Q: What does r2SCAN+rVV10 give for the reaction [S]* + TaCl5 → Cl* + [S]TaCl4* at a full inhibitor layer of butanethiol (bound by BuSH → C4H9* + S* + ½ H2; 2.7 per nm²) on bare tungsten(110) (1.48 nm² supercell) (remark: an unconfirmed saddle)?
A: The dTS(Ta–S), reacting atoms is 2.43 Å, the dTS(Ta–Cl), reacting atoms is 3.14 Å and the dTS(Cl–W), reacting atoms is 2.43 Å.